DFT results

When interstitial B atom in the vicinity of the SiO<sub>2</sub>/Si<sub>3</sub>N<sub>4</sub> interface (1.1 Å into the amorphous Si3N4 from interface 2, bonded to 1 N + 2 O at charge +3, bonded to 1 N + 1 O + 1 Si at charge -1) is calculated with TASK (remark: one site in one model; a metastable level in HSE06; the glass itself may hold the carrier; includes a wider rearrangement of the stack; not converged with the cell's size; the same calculation in HSE06 missed its lab check), the thermodynamic charge-state transition energy (0/-1) measured from the valence band top of amorphous Si<sub>3</sub>N<sub>4</sub> is 0.36 eV.